First-principles data

According to r2SCAN on r2SCAN+rVV10 geometries, an O atom (in C9H21O6Ti; bonded to 2 O) of the adsorbed product of the step O-Ti(OiPr)3* + O3 → O-Ti(OiPr)2(OCMe2-OOOH)* (earlier: Ti(OiPr)4 binds at O-H and loses OiPr as iPrOH) on hydroxylated anatase TiO2(001), with 4.7 terminal OH per nm² (coverage 0.78 per nm²) (remark: the real surface's full reconstruction is left out; the product may have lower forms) has a Bader charge of O (ground state) of -0.06 e.
At the r2SCAN meta-GGA level, C on Si's site next to F on O's site in alpha-quartz SiO2 (P3221) (charge -1) shows a Bader charge of O (one atom 2.8 Å from the defect's centre) of -1.61 e, a Bader charge of Si (one atom 2.9 Å from the defect's centre) of 3.23 e, a Bader charge of O (one atom 3.1 Å from the defect's centre) of -1.61 e, a Bader charge of O (one atom 3.4 Å from the defect's centre) of -1.61 e, a Bader charge of O (one atom 3.5 Å from the defect's centre) of -1.61 e and a Bader charge of Si (one atom 3.5 Å from the defect's centre) of 3.24 e.
At the r2SCAN meta-GGA level, the hydrogen interstitial next to the oxygen self-interstitial (H_i–O_i) in α-alumina (charge state +1) shows a Bader charge of O (one atom 2.4 Å from the defect's centre) of -1.67 e, a Bader charge of Al (one atom 2.5 Å from the defect's centre) of 2.50 e, a Bader charge of O (one atom 2.7 Å from the defect's centre) of -1.66 e, a Bader charge of O (one atom 2.8 Å from the defect's centre) of -1.67 e, a Bader charge of Al (one atom 2.8 Å from the defect's centre) of 2.51 e and a Bader charge of O (one atom 3.0 Å from the defect's centre) of -1.67 e.
According to r2SCAN meta-GGA, gallium incorporated on the tin sublattice next to antimony incorporated on the tin sublattice (Ga_Sn–Sb_Sn) in rutile tin dioxide (P4_2/mnm, No. 136) (charge state 0) has a Bader charge of O (mean over 2 atoms 1.3 Å from the defect's centre) of -1.27 e, a Bader charge of O (mean over 2 atoms 2.5 Å from the defect's centre) of -1.28 e, a Bader charge of O (mean over 2 atoms 2.6 Å from the defect's centre) of -1.29 e, a Bader charge of O (mean over 4 atoms 3.4 Å from the defect's centre) of -1.29 e, a Bader charge of O (mean over 2 atoms 4.0 Å from the defect's centre) of -1.29 e and a Bader charge of Sn (one atom 4.7 Å from the defect's centre) of 2.58 e.
At the r2SCAN meta-GGA level, F on O's site next to N on O's site in monoclinic HfO2 (P21/c) (charge 0, on the O site with 3 Hf at 2.04 to 2.14 Å and the O site with 4 Hf at 2.14 to 2.25 Å) shows a Bader charge of O (one atom 4.7 Å from the defect's centre) of -1.30 e, a Bader charge of O (one atom 5.0 Å from the defect's centre) of -1.34 e and a Bader charge of O (one atom 5.2 Å from the defect's centre) of -1.35 e.
According to r2SCAN meta-GGA, O migration by the interstitial mechanism in Ti5Si3 (P63/mcm) (at the highest saddle for diffusion in three dimensions, O next to 2 Si and 3 Ti) has a Bader charge of O of -1.57 e and a Bader volume of O of 10.0 Å³.
At the r2SCAN on r2SCAN+rVV10 geometries level, an O atom (bonded to C, and to Rh of the surface; accepting an H bond from O) of intact adsorbed acetylacetone (enol) on Rh(111) (clean surface) (adsorbate coverage of 1.01 per nm²) shows a Bader charge of O (ground state) of -1.08 e, a Bader charge of O (with the core hole, counting its charge) of -0.72 e and an adsorbate's gain of Bader electrons with the core hole (which overstates the charge transfer) of 0.73.
At the r2SCAN on r2SCAN+rVV10 geometries level, an O atom (in O2; bonded to O, and to Ru of the surface) of reacted O3 (split into O (on Ru) and O2 (on Ru)) on Ru(0001) with one hcp-bound O atom per four top-layer Ru atoms (2×2 periodicity) (adsorbate coverage of 0.99 per nm²) (remark: other products may be lower) shows a Bader charge of O (ground state) of -0.39 e, a Bader charge of O (with the core hole, counting its charge) of -0.31 e and an adsorbate's gain of Bader electrons with the core hole (which overstates the charge transfer) of 0.83.
At the r2SCAN meta-GGA level, an indium–oxygen divacancy (V_In–V_O) in bixbyite indium oxide (charge state -1, at the In site coordinated by 6 O at 2.13–2.23 Å) shows a Bader charge of O (one atom 3.3 Å from the defect's centre) of -1.28 e, a Bader charge of O (mean over 2 atoms 3.5 Å from the defect's centre) of -1.27 e, a Bader charge of In (one atom 3.5 Å from the defect's centre) of 1.94 e, a Bader charge of O (one atom 3.6 Å from the defect's centre) of -1.27 e, a Bader charge of In (one atom 3.6 Å from the defect's centre) of 1.93 e and a Bader charge of In (one atom 4.0 Å from the defect's centre) of 1.93 e.
At the r2SCAN on r2SCAN+rVV10 geometries level, a surface O atom (bonded to H and Zn, and to Zr of the adsorbate; donating an H bond to O; 0.6 Å above the adsorbate-free surface's top heavy atom) beside the adsorbed product of the step O-H* + ZrCl4 → O-ZrCl3* + HCl on hydroxyl-covered wurtzite-type ZnO(0001) bearing 5.6 bridge-bonded OH groups per square nanometer (adsorbate coverage of 0.92 per nm²) (remark: the slab has an unscreened polarization field; the product may have lower forms) shows a Bader charge of O (ground state) of -1.34 e and a Bader charge of O (with the core hole, counting its charge) of -0.84 e.
According to r2SCAN meta-GGA, platinum incorporated on the hafnium sublattice (Pt_Hf) in HfZrO4 (HZO) (Pc, No. 7) (polar o-phase, (001) planes stacked Hf/Zr/Hf/Zr, q = 0) has a Bader charge of O (mean over 3 atoms 2.0 Å from the defect's centre) of -1.14 e, a Bader charge of O (mean over 3 atoms 2.1 Å from the defect's centre) of -1.18 e, a Bader charge of O (one atom 2.9 Å from the defect's centre) of -1.26 e, a Bader charge of Zr (one atom 3.2 Å from the defect's centre) of 2.67 e, a Bader charge of O (one atom 3.3 Å from the defect's centre) of -1.31 e and a Bader charge of Zr (mean over 2 atoms 3.4 Å from the defect's centre) of 2.67 e.
According to r2SCAN on r2SCAN+rVV10 geometries, an O atom (in Cl3MoO; bonded to Mo) of the adsorbed product of the step MoOCl4 → MoOCl3* + Cl* on Cu(111) (clean surface) (adsorbate coverage of 1.14 per nm²) (remark: may be in another magnetic state; the product may have lower forms) has a Bader charge of O (ground state) of -0.75 e, a Bader charge of O (with the core hole, counting its charge) of -0.59 e and an adsorbate's gain of Bader electrons with the core hole (which overstates the charge transfer) of 0.96.